{"formula": "Fe3AgO6", "sg": "P-31m", "xc": "r2SCAN+U", "E_form [eV per atom]": -1.11}
{"formula": "BiSrLiS", "sg": "P4/nmm", "case": "no spin", "xc": "DFT (r2SCAN)", "E_form [eV per atom]": -1.30}
{"formula": "La2TeI2", "sg": "R-3m", "xc": "r2SCAN+D3", "E_form [eV per atom]": -1.74}
{"formula": "Os2BaO6", "sg": "I4_122", "xc": "DFT (r2SCAN)", "E_form [eV per atom]": -1.62}
{"formula": "SiB4CO6", "sg": "P6_3mc", "xc": "DFT (r2SCAN)", "E_form [eV per atom]": -2.15}
{"formula": "Mn3WB4", "sg": "Cm", "xc": "DFT-PBE", "E_form [eV per atom]": -0.41}
{"formula": "pavonite (Bi3AgS5)", "xc": "DFT (LDA)", "E_form [eV per atom]": -0.35, "measured": "formation enthalpy -323.4 kJ/mol (298 K, EMF)"}
{"formula": "calcium ferrite (CaFe2O4)", "sg": "P-1", "xc": "r2SCAN+U", "E_form [eV per atom]": -2.14, "measured": "CaFe2O4 (Pnma): formation enthalpy -363.47 kcal/mol, or -2.2517 eV/atom (single crystal, 298 K)"}